Calculated properties

Task: estimate the r²SCAN+rVV10 and r²SCAN result for Cd2P3SbSn2 in C2.
Answer: hole-polaron mass m_pol 0.28 m0

Task: estimate the DFT (r2SCAN) result for the Sc-Ni-Ir compound ScNi4Ir in F-43m.
Answer: magnon stiffness constant D 729 meV Å² and magnetic exchange stiffness (Aex) 9.2 pJ/m

Q: What does r²SCAN with spin–orbit coupling give for the Co-Ni-Rh compound Co2Ni6Rh in C2/m?
A: The MAE per unit volume is 1.07 MJ/m³, the anisotropy energy E_ani is 0.083 meV per magnetic atom, the μ₀H_K is 2.5 T, the hardness parameter κ is 1.07 and the BH_max limit is 235 kJ/m³.

Q: What does r²SCAN+rVV10 shifted to the HSE06 gap give for BrClCs in I4/mmm?
A: The Abbe's number is 6.9.

Q: What does DFT (r2SCAN) give for Lu2MoO6 (lutetium molybdenum oxide) in C2/c?
A: The dimensionless Fröhlich hole–phonon coupling constant is 7.48.

Task: estimate the r²SCAN+rVV10 result for C6H4Cl2N2NiO in P2/c (300 K).
Answer: lattice heat conductivity 2.3 W m⁻¹ K⁻¹, phonon thermal conductivity of the isotopically pure crystal 2.3 W m⁻¹ K⁻¹, κL at 100 nm grain size 1.9 W m⁻¹ K⁻¹, thermal diffusivity of the lattice 1.3 mm²/s and mode-heat-capacity-weighted average anharmonic linewidth as a percentage of frequency 1.3

In experiments on Rh2S3 (Pbcn), the band gap is 0.8 eV (orthorhombic, thermal gap).
Q: What does G0W0 from HSE06 give for bowieite (Rh2S3) (at the r²SCAN equilibrium geometry)?
A: The calculated Eg (direct) is 1.03 eV.

Q: What does r²SCAN with spin–orbit coupling give for CuCrHfS4 (copper chromium hafnium sulfide) in Imma?
A: The MAE per unit volume is 0.042 MJ/m³ and the anisotropy energy E_ani is 0.034 meV per magnetic atom.

Task: estimate the DFT (r2SCAN) result for SrAu2GaSn in I-4m2.
Answer: magnitude of e²qQ/h at the Au site 132 MHz and highest NQR transition frequency for Au 73.3 MHz

Task: estimate the r²SCAN with spin–orbit coupling result for holes in the valence band of H2O8Se2Zn in P2_1/c (remark: The holes are so heavy that they may hop rather than move in bands, which the calculation assumes).
Answer: peak τ-scaled power factor σS²/τ at 900 K 17 ×10¹⁰ W/(m K² s)

Task: estimate the DFT (r2SCAN) result for AlGaIr2Mn2Ti2 in C222.
Answer: EFG Vzz (Mn) -0.47 ×10²¹ V/m², magnitude of e²qQ/h at the Mn site 3.79 MHz, highest NQR transition frequency for Mn 1.13 MHz, EFG Vzz (Ir) -2.50 ×10²¹ V/m² and EFG asymmetry parameter η at the Ir site 0.40

Q: What does r²SCAN with spin–orbit coupling give for MnFe2CoP2 (manganese iron cobalt phosphide) in Pmc2_1?
A: The orbital contribution to the Mn magnetic moment with spins oriented along the a axis is 0.019 μB and the orbital contribution to the Mn magnetic moment with spins oriented along the c axis is 0.020 μB.

Task: estimate the DFT (r2SCAN) result for the La-Hf-Ta-Ir compound LaHfTaIr2 in I-4m2.
Answer: EFG Vzz (Hf) 27.8 ×10²¹ V/m²

Q: What does r²SCAN with spin–orbit coupling give for FeOF in P21/c?
A: The Fe orbital magnetic moment (spin quantization axis along [1 0 0.86]) is 0.016 μB, the O orbital magnetic moment (spin quantization axis along [1 0 0.86]) is -0.002 μB, the Fe orbital magnetic moment (spin quantization axis along b) is 0.016 μB and the O orbital magnetic moment (spin quantization axis along b) is 0.002 μB.

Task: estimate the r²SCAN+rVV10 with HSE06 band edges result for F_O in Ba4O3 (barium oxide) in P-43m.
Answer: donor level (+1/0) above Ev 0.29 eV, donor level (+1/0) below Ec 0.16 eV, acceptor level (0/-1) above Ev 0.42 eV and acceptor level (0/-1) below Ec 0.03 eV

Task: estimate the r²SCAN+rVV10 result for Ga2CrTe4 (gallium chromium telluride) in P-3m1.
Answer: C44 8.4 GPa

Task: estimate the r²SCAN+rVV10 result for Ba8Pt3S (barium platinum sulfide) in R-3m.
Answer: DOS at EF 0.62 per eV per atom

Task: estimate the r²SCAN with HSE06 band edges result for Ta_W in Li2W2O7 (lithium tungsten oxide) in P-1 (Wyckoff position 2i (0.19, 0.95, 0.84), at the chemical potential limit that most favours the defect) (remark: further charges may be stable).
Answer: formation energy at the VBM for charge state +2 0.09 eV, formation energy at the VBM for charge state 0 2.36 eV and formation energy at the VBM for charge state -1 3.65 eV

Q: What does HSE06 with spin–orbit coupling give for conduction-band electrons in Bi2Sn5S8 (bismuth tin sulfide) in P-3m1?
A: The peak τ-scaled power factor σS²/τ at 300 K is 4.8 ×10¹⁰ W/(m K² s), the peak τ-scaled power factor σS²/τ at 600 K is 12 ×10¹⁰ W/(m K² s) and the peak τ-scaled power factor σS²/τ at 900 K is 19 ×10¹⁰ W/(m K² s).

Q: What does DFT (r2SCAN) give for the Nb-Ni-Ir compound NbNiIr in P6_3/mmc?
A: The EFG Vzz (Ir) is -24.9 ×10²¹ V/m², the EFG asymmetry parameter η at the Ir site is 0.00, the magnitude of e²qQ/h at the Ir site is 492 MHz and the highest NQR transition frequency for Ir is 246 MHz.

Q: What does DFT (r2SCAN) give for the Mössbauer signal from 193Ir nuclei in Al2Co2Ir2MnZr in P-4m2?
A: The electric quadrupole splitting at the iridium nucleus is -1.04 mm/s, the EFG Vzz (Ir) is -6.39 ×10²¹ V/m² and the EFG asymmetry parameter η at the Ir site is 0.59.

Task: estimate the r²SCAN+rVV10 result for HgGaAlTe4 in I-4.
Answer: EFG Vzz (Hg) 2.13 ×10²¹ V/m², EFG asymmetry parameter η at the Hg site 0.00, magnitude of e²qQ/h at the Hg site 19.9 MHz and highest NQR transition frequency for Hg 9.95 MHz

Q: What does r²SCAN+rVV10 with HSE06 band edges give for Pm-3m FeCo(110) on I23 Bi12SiO20(110) (remark: this method failed a lab check: a barrier's change between two metals on one substrate)?
A: The n-type barrier height is 1.28 eV.

Task: estimate the r²SCAN+rVV10 with HSE06 band edges result for hexagonal CaAgAs(10-10) grown on hexagonal MoS2(0001) (remark: this method missed its lab check).
Answer: CBO (CaAgAs relative to MoS2) -0.24 eV